DFT results

Hg4Rh (space group Im-3m) / PBEsol+DMFT at 600 K with a fixed double counting, paramagnetic / DMFT gap in the paramagnetic phase: 0.0 eV / correlation-induced mass enhancement calculated with DMFT: 1.05 / DMFT electronic specific heat coefficient per formula unit: 6.0 mJ/(mol K²) / maximum instantaneous local moment along a single axis (DMFT): 1.02 μ_B / maximum single-axis long-lived local moment of the paramagnetic phase from DMFT: 0.00 μ_B
Al9Sr5 (space group R-3m) / r²SCAN / formation energy per atom: -0.3 eV per atom
Ge5Mn12 (space group R32), (10-14) face / r²SCAN / surface energy σ: 1.4 J m⁻²
NTi2Zn (space group Cmcm) / r²SCAN / bulk modulus B_0: 164 GPa
Ti10OsSb5 (space group I422) / r²SCAN / formation energy per atom: -0.6 eV per atom
Br2Ca6HN3 (space group P-3m1) / r²SCAN / bulk modulus B_0: 59 GPa
Mg4Se5Zn (space group R3m) / r2SCANh / calculated band gap: 3.1 eV
Zr2ZnC (space group Cmcm) / derived from VASP (r2SCAN) and from the RPA on formation and cohesion (on r2SCAN's orbitals) / discrepancy in energy of formation between the random-phase approximation and the exchange-correlation functional: 0.008 eV per atom
Cl6Cs2LiSc (space group R-3m) / diffusion Monte Carlo on cohesion (with LDA's fixed nodes) / DMC atomization energy per atom: 3.92 eV per atom
H3LiMg (space group R3c), (01-12) face / r²SCAN / surface energy σ: 0.7 J m⁻²
pyrochlore Gd2Mo2O7, u: 3.8, j: 0.2, double counting: following, bands: r2scan, kelvin: 600 / r2SCAN+DMFT at 600 K with U = 3.8 eV and J = 0.2 eV / DMFT magnetic-ion character of the band-edge states (lesser of the two edge values, 0 if there is no gap or a broad band defines it): 0.00 %
GaH4K (space group Pnma), (210) face / r²SCAN / surface energy σ: 0.1 J m⁻²
Ba3O9Ti4 (space group R-3m) / HSE06 / maximum on-site magnetic moment: 0.65 μ_B / saturation magnetization: 0.00 T / lowest energy among non-FM spin configurations, referenced to FM: -6 meV per magnetic atom
Al(OH)3 (space group P212121) / r2SCAN+rVV10 / net magnetization: 0.0 μ_B/atom
In3AsTe3 (space group Cm) / r2SCAN+rVV10 / net magnetization: 0.0 μ_B/atom
BeFeTe2 (space group P-4m2), (100) face / r2SCAN+rVV10 / surface energy σ: 0.5 J m⁻²
Ba2O8P2Sr (space group R-3m) / AFQMC on cohesion (with the RPA's size correction) / cohesive energy from auxiliary-field quantum Monte Carlo: 5.82 eV per atom / proportion of the cohesion energy arising from correlation effects: 34 %
LiGeCl3 (space group R3c) / AMSET (on r2SCAN's bands) / electron mobility in the cell: 2.5 cm²/Vs / μ_h in the photovoltaic cell: 1.5 cm²/Vs
O6Sc2W (space group P4_2/mnm) / r²SCAN / mean discharge potential against lithium with a lower cut-off of 0.05 V: 1.50 V / gravimetric Li capacity (0.05 V lower cut-off): 435 mAh/g / ΔV/V (Li half-cell, discharged to 0.05 V): 37 %
Fe3GaGe2 (space group P6/mmm) / r²SCAN / formation energy per atom: -0.1 eV per atom
N4YZr4 (space group I4/m) / r²SCAN / modulus of rigidity: 126 GPa / Young's modulus (Y): 313 GPa
Al3C4Y5 (space group C2/m), (10-2) face / r²SCAN / surface energy σ: 1.2 J m⁻²
Mg2SnGeN4 (space group I-42m), (110) surface / r²SCAN (remark: may be polar) / surface energy σ: 2.2 J m⁻²
B2MoTi (space group Amm2) / r²SCAN / formation energy per atom: -0.9 eV per atom